hybrid DFT (HSE06) predicts that Lu$_{\mathrm{Hf}}$–Si$_{\mathrm{Hf}}$ in monoclinic hafnium oxide has a binding energy (positive if they attract) (Lu_Hf(-1) + Si_Hf(+1) → Lu_Hf–Si_Hf(0)) of 0.64 eV and a binding energy (positive if they attract) (Lu_Hf(-1) + Si_Hf(0) → Lu_Hf–Si_Hf(-1)) of 0.36 eV.
hybrid DFT (HSE06) gives Ge$_{\mathrm{Zr}}$–Y$_{\mathrm{Zr}}$ in monoclinic zirconia (space group P2$_1$/c) a binding energy (positive if they attract) (Fermi level at mid-gap) of 0.30 eV, a binding energy (positive if they attract) (Fermi level at the conduction band's bottom) of -0.22 eV and a binding energy (positive if they attract) (between neutral defects) of 0.72 eV.
hybrid DFT (HSE06) gives C on Al's site next to Ge on Al's site in alpha-Al2O3 (space group R-3c) (remark: C_Al–Ge_Al(-2) has rearranged away from the named sites; the host may rearrange around C_Al–Ge_Al(-2)) a binding energy (positive if they attract) (C_Al(-1) + Ge_Al(-1) → C_Al–Ge_Al(-2)) of 1.72 eV.